Simulation summary

B1 Ni4 Y1 (P6/mmm), (0001)-oriented surface, YNi$_2$ termination above 3 Ni and, on the other side, 3 Ni termination above YB$_2$ by r2SCAN → mean surface energy γ 2.04 J/m2, directionally averaged mean tensile surface stress f 1.4 N/m
F2 O6 P2 Pt1 (P-3), (10-13)-oriented surface, F termination above half a plane of O, P (out of PtP$_2$), half a plane of O, F, O, half a plane of O, PtP (out of PtP$_2$), half a plane of O, F, O, O and 2 O, from the bulk band edges by HSE06 → electron affinity (EA) 4.4 eV
BaGe2O5 (Cmce), Co on Ge's site, site 8f at 0 0.17 0.82, in the growth that favours it most by r²SCAN with HSE06 band edges → charge-state +1 formation energy (E$_F$ at the VB maximum) -0.25 eV, charge-state 0 formation energy (E$_F$ at the VB maximum) 0.87 eV, charge-state -1 formation energy (E$_F$ at the VB maximum) 2.91 eV, charge-state -2 formation energy (E$_F$ at the VB maximum) 6.72 eV
Ga1 Sb1, antisite Ga on the Sb sublattice paired with antisite Ga on the Sb sublattice by r2SCAN (remark: at or just beyond a band edge in HSE06) → (−3/−4) transition level above the valence band 0.67 eV